DFT results

| Formula | Case | Method | Remark | Result |
|---|---|---|---|---|
| amorphous Al2O3 with 7.2 F per nm² | F atom (bonded to C; one of 2 alike) of intact adsorbed CHF3, coverage 0.90 per nm² | PBEsol ΔSCF on r2SCAN+rVV10 geometries | its lab check passed, but had no case like this; one small patch, and a learned potential made the glass; the surface is metastable, as it has a lower form | F 1s core-electron binding energy (CEBE) from the adsorbate-free substrate's vacuum level on a scale anchored to one measured line 695.22 eV |
| amorphous InGaZnO4 with an O vacancy, quenched at a rate of 270 K/ps | 168-atom supercell, sample 2, EF at the CBM, referenced to ½O2 | HSE06 (relaxed in HSE06) | a learned potential made the glass; not checked against measurements | defect formation energy at the lowest-energy site, q = 0 2.37 eV |
| pristine monoclinic HfO2(-111) | ligand transfer O* + SO2Cl2 → O-SO2Cl* + Cl*, which hands Cl to a top Hf atom (originally bonded to 6 O), cell area 1.31 nm² | RPBE//r2SCAN+rVV10 | not checked against measurements; the barrier may be largely the molecule's release from another site; the ligand ends on another atom; this method's largest rise lies between other states | Ea from the adsorbed state 0.50 eV; relative energy of the transition state, with the separated reactants as zero 0.76 eV; Eb,rev 1.56 eV; overall barrier (largest rise from any state to a later one) 0.94 eV |
| Y3Al5O12 garnet | interstitial P (P_i) | r2SCAN with HSE06 band edges | a lower state may be missing; the guest may have taken a host atom's site | lowest stable charge state -3 e |